MgCd3S4 in C2/m by PBEsol → lowest Γ-point phonon frequency excluding acoustic modes (imaginary reported as negative) 72.15 cm^-1
BaSrPd2Zn2 in P-3m1 by PBEsol → lowest Γ-point phonon frequency excluding acoustic modes (imaginary reported as negative) 63.62 cm^-1, phonon contribution to the basal-plane electrical resistivity at 300 K 11.91 micro-ohm cm, c-axis resistivity due to electron-phonon scattering at 300 K 54.94 micro-ohm cm, λe-ph 0.262, mean free path of electrons at 300 K 12.33 nm